Computed values

When RaCeN₂ (#194) is calculated with r2SCAN shifted to the HSE06 gap, the long-wavelength index of refraction is 2.99, the optical dielectric constant is 8.94, the n at 589 nm is 3.90, the Δn (long-wavelength limit) is 0.036, the birefringence (λ = 589 nm) is 0.210 and the photon energy hν at the 1 per micron onset of direct absorption is 1.78 eV. We ran r²SCAN on silver bismuth sulfide (AgBiS₂) (#166) and found that its Pugh's ductility index (B/G) is 3.67, its longitudinal wave velocity is 3.60 km/s, its transverse wave speed c_T is 1.61 km/s, its mean sound speed is 1.82 km/s, its Debye temperature is 192 K and its minimum lattice thermal conductivity κ_min is 0.48 W/(m·K). As measured, AgBiS2 (cation-disordered rock salt cubic, Fm-3m) has a longitudinal speed of sound of 3047 m/s, or 3.047 km/s and a transverse speed of sound of 1476 m/s. We ran r²SCAN on HfZr₂Sn (#123) (remark: metallic, and in good metals electrons carry most of the heat) and found that its Pugh's ductility index (B/G) is 2.41, its longitudinal wave velocity is 4.33 km/s, its transverse wave speed c_T is 2.24 km/s, its mean sound speed is 2.50 km/s, its Debye temperature is 266 K and its minimum lattice thermal conductivity κ_min is 0.62 W/(m·K). We ran r2SCAN+rVV10 on the 121Sb Mössbauer spectrum of NaZnSbS3 (P21/m) and found that its Sb isomer shift δ (vs. InSb) is -6.17 mm/s, its Sb quadrupole coupling constant is 10.59 mm/s, its EFG V_zz (Sb) is -24.2 ×10²¹ V/m² and its quadrupole asymmetry parameter for antimony is 0.10. When CaGa₂Al (#62) is calculated with r²SCAN, the average QTAIM charge of Ca is 1.39 e, the average QTAIM charge of Ga is -1.25 e and the average QTAIM charge of Al is 1.12 e. We ran r2SCAN+rVV10 on InRuI₆ (#5) and found that its magnetic moment per atom is 0.12 Bohr magnetons per atom. When Ti10AlSb5 (I422) is calculated with r²SCAN, the EFG V_zz (Al) is 2.80 ×10²¹ V/m², the quadrupole asymmetry parameter for aluminum is 0.00, the Al NQCC (absolute value) is 9.92 MHz and the Al NQR frequency ν_NQR (highest line) is 2.98 MHz. We ran r²SCAN on Sc4ZrIr5 (P4/mmm) and found that its real relative permittivity (n² − k²) at 633 nm is -6.1 and its imaginary part of the dielectric constant at a wavelength of 633 nm is 14.